Calculated properties

We ran hybrid DFT (HSE06) on C on Hf's site near the interface of monoclinic HfO2(001) on amorphous SiO2 (site 0.4 Å inside monoclinic HfO₂, counted from interface 2, coordinated to 7 O) (remark: one site in one model; a metastable level; includes a wider rearrangement of the stack; this method missed its lab check) and found that its vertical level above valence band of monoclinic HfO2 (charge -1 to 0) is 4.16 eV, its relaxation energy after the vertical transition (charge -1 to 0) is 1.32 eV and its mass-weighted displacement ΔQ between the charge states (0/-1) is 4.5 amu^½ Å.